First-principles data

LAK on r²SCAN geometries predicts that a Zn atom (bonded to 4 O; 2.51 Å from the defect) at interstitial H (charge +1; as a hydroxyl; nearest metals Ga at 2.5 Å, Zn at 2.5 Å, Zn at 2.5 Å, Zn at 2.6 Å and Ga at 3.0 Å) in amorphous-phase InGaZnO4 (remark: such values missed their lab check; a learned potential made the glass) has a zinc-67 quadrupolar coupling C_Q of 23.2 MHz.